DFT results

According to optPBE-vdW, the (100) surface of MnGe4Se5 [I4] (8.7 Å film) has a calculated band gap of 0.32 eV.

According to DFT (PBEsol), Co4Pt [I4/m] has a lowest optical phonon at the zone centre (negative if imaginary) of 156.9 cm⁻¹.

At the r2SCAN+D3(BJ)+SOC level, a two-dimensional (2D) nanosheet of monoclinic Hf2PtSe3Te3 [Cm] (1L) (remark: doubtful: the cells may differ in a second way, such as a distortion that only some of them made, so their differences needn't come from the stated change) shows an electron affinity of 4.39 eV.

According to DFT (r2SCAN), Ge substituting for Al (site 2 of 8) in Zr3NbAl12 [P4mm] (1 in 24) has a lattice constant a of 3.973 Å, a lattice constant c of 17.09 Å, a mean distance from the doped site to its 12 nearest neighbours of 2.855 Å and a change in volume per atom of 0.108 %.

At the SCAN+rVV10 level, the (10-10) surface of Ti6ZnAs2 [P-62m] (17.8 Å film) shows a calculated band gap of 0.00 eV.

At the DFT (r2SCAN) level, carbon replacing sulfur (C_S) in tetragonal Cu3AsS4 [I-42m] (1 of 16 replaced) shows a lattice constant a of 5.210 Å, a lattice constant c of 10.39 Å, a mean distance from the doped site to its 4 nearest neighbours of 1.909 Å and a change in volume per atom of -2.693 %.

According to DFT (r2SCAN), the (10-10) facet of hexagonal Sc3RuCo2Sn3 [P-62m] (6.4-Å-thick slab) has a net moment of 0.06 μB per atom.

According to DFT (r2SCAN), the (101) facet of ThCr2Si2-type BaRu2As2 (3.9-Å-thick slab) has a calculated smallest direct gap of 0.219 eV.